Calculated properties

Within r2SCAN+rVV10, the reaction N-H* + Ti(NMe2)4 → N-Ti(NMe2)3* + HNMe2 (first ligand exchange) on (10-10)-oriented AlN functionalized with a single NH<sub>2</sub> at every surface Al site and a single H at every surface N site (0.93 nm² cell) is found to have a ZPE correction to the pre-reaction adsorption energy of 0.01 eV.
Within r2SCAN+rVV10, the reaction GaCl3(g) → GaCl2* + Cl* (dissociative adsorption; GaCl2 goes to the Sb atom and Cl to the Al atom) at two bonded surface atoms (bare Al and bare Sb) on clean AlSb(110) surface (1.61 nm² cell) is found to have a ZPE correction to the adsorption energy of the unreacted adsorbed state of 0.03 eV.